Calculated properties

DFT-r2SCAN predicts that tetragonal Pt₅TiP in P4/mmm, no. 123 has a modulus of elasticity in shear of 68.8 GPa, an E-modulus of 188 GPa, a Poisson's ratio σ of 0.37, a mass per unit volume of 16.5 g/cm^3, a bulk modulus of 240 GPa and a universal anisotropy factor AU of 0.63.
DFT-r2SCAN predicts that triclinic Na₂S₂O₈ in P-1, no. 2 has a modulus of elasticity in shear of 18.3 GPa, an E-modulus of 46.9 GPa, a Poisson's ratio σ of 0.28, a mass per unit volume of 2.58 g/cm^3, a bulk modulus of 34.2 GPa and a universal anisotropy factor AU of 1.5. Experiment gives it a density of 2.4 g/cm³ (298 K).
DFT-r2SCAN predicts that tetragonal Al₃Co₂Mn in P4/mmm, no. 123 has a modulus of elasticity in shear of 107 GPa, an E-modulus of 252 GPa, a Poisson's ratio σ of 0.18, a mass per unit volume of 5.84 g/cm^3, a bulk modulus of 130 GPa and a universal anisotropy factor AU of 0.76.
DFT-r2SCAN gives Zr5Co4Pt in P4/mmm a modulus of elasticity in shear of 52.8 GPa, an E-modulus of 141 GPa, a Poisson's ratio σ of 0.33, a mass per unit volume of 8.66 g/cm^3, a bulk modulus of 139 GPa and a universal anisotropy factor AU of 0.11.
r²SCAN+U gives trigonal MnMg₂O₃ in P-3m1, no. 164 a modulus of elasticity in shear of 105 GPa, an E-modulus of 260 GPa, a Poisson's ratio σ of 0.24, a mass per unit volume of 4.25 g/cm^3, a bulk modulus of 164 GPa and a universal anisotropy factor AU of 0.18.
DFT-r2SCAN gives orthorhombic Al₄PtRuY₂ in Amm2, no. 38 a modulus of elasticity in shear of 46.0 GPa, an E-modulus of 119 GPa, a Poisson's ratio σ of 0.29, a mass per unit volume of 6.33 g/cm^3, a bulk modulus of 92.1 GPa and a universal anisotropy factor AU of 0.93.
DFT-r2SCAN gives hexagonal AgTi₄C₃ in P6₃/mmc, no. 194 a modulus of elasticity in shear of 87.5 GPa, an E-modulus of 224 GPa, a Poisson's ratio σ of 0.28, a mass per unit volume of 5.71 g/cm^3, a bulk modulus of 166 GPa and a universal anisotropy factor AU of 1.3.
DFT-r2SCAN predicts that orthorhombic PdRhNiTi in Pmmm, no. 47 has a modulus of elasticity in shear of 108 GPa, an E-modulus of 278 GPa, a Poisson's ratio σ of 0.29, a mass per unit volume of 9.76 g/cm^3, a bulk modulus of 216 GPa and a universal anisotropy factor AU of 0.51.
r²SCAN+rVV10 gives trigonal TaTi₂Se₆ in P-31m, no. 162 a modulus of elasticity in shear of 28.0 GPa, an E-modulus of 68.1 GPa, a Poisson's ratio σ of 0.21, a mass per unit volume of 6.26 g/cm^3, a bulk modulus of 33.6 GPa and a universal anisotropy factor AU of 2.8.
DFT-r2SCAN predicts that monoclinic AlY₄Ge₄ in C2/m, no. 12 has a modulus of elasticity in shear of 52.5 GPa, an E-modulus of 130 GPa, a Poisson's ratio σ of 0.24, a mass per unit volume of 5.66 g/cm^3, a bulk modulus of 82.5 GPa and a universal anisotropy factor AU of 0.71.
DFT-r2SCAN predicts that LaNi3Ga4 in P4/mmm has a modulus of elasticity in shear of 35.1 GPa, an E-modulus of 95.1 GPa, a Poisson's ratio σ of 0.36, a mass per unit volume of 7.55 g/cm^3, a bulk modulus of 110 GPa and a universal anisotropy factor AU of 1.5.
DFT-r2SCAN predicts that rhombohedral IrAgS₂ in R-3m, no. 166 has a modulus of elasticity in shear of 29.0 GPa, an E-modulus of 79.9 GPa, a Poisson's ratio σ of 0.38, a mass per unit volume of 7.71 g/cm^3, a bulk modulus of 106 GPa and a universal anisotropy factor AU of 4.9.
r²SCAN+rVV10 gives triclinic C₇H₁₂O₁₀PbS in P-1, no. 2 a modulus of elasticity in shear of 11.5 GPa, an E-modulus of 30.7 GPa, a Poisson's ratio σ of 0.34, a mass per unit volume of 2.79 g/cm^3, a bulk modulus of 30.1 GPa and a universal anisotropy factor AU of 2.5.
DFT-r2SCAN gives Zr4C2BiAs in P-6m2 a modulus of elasticity in shear of 77.0 GPa, an E-modulus of 196 GPa, a Poisson's ratio σ of 0.27, a mass per unit volume of 7.92 g/cm^3, a bulk modulus of 142 GPa and a universal anisotropy factor AU of 0.11.
DFT-r2SCAN predicts that tetragonal SnRh₄ZrMg₂ in P4/mmm, no. 123 has a modulus of elasticity in shear of 68.5 GPa, an E-modulus of 180 GPa, a Poisson's ratio σ of 0.32, a mass per unit volume of 8.81 g/cm^3, a bulk modulus of 164 GPa and a universal anisotropy factor AU of 0.69.
DFT-r2SCAN gives orthorhombic AgSr in Pnma, no. 62 a modulus of elasticity in shear of 14.2 GPa, an E-modulus of 36.8 GPa, a Poisson's ratio σ of 0.30, a mass per unit volume of 5.14 g/cm^3, a bulk modulus of 30.2 GPa and a universal anisotropy factor AU of 0.28. In experiments on AgSr (orthorhombic, Pnma), the density is 5.13 g/cm³ (X-ray diffraction).